DFT results

formula  system  functional  remark  result
O_i near the SiO2/4H-SiC(11-20) interface  depth of 0.0 Å in amorphous SiO2 from interface 1, 3 Si neighbor(s) in charge state +2, 2 Si neighbor(s) in charge state -2  HSE06  one site in one model; the defect moves or rebonds away from this site; this method missed its lab check  isotropic C-13 hyperfine coupling of the atom with the most spin (charge state -1) 98.0 MHz
interstitial O near the interface of Al2O3 on 4H-SiC(0001)  0.4 Å into the amorphous Al2O3 from interface 2, the C face, (000-1), of 4H-SiC against Al2O3, bonded to 3 Si at charge +2, bonded to 2 Al + 1 C at charge -2  HSE06  one site in one model; the defect moves or rebonds away from this site; its depth differs with its charge; this method missed its lab check  isotropic C-13 hyperfine coupling of the atom with the most spin (charge state +1) 78.1 MHz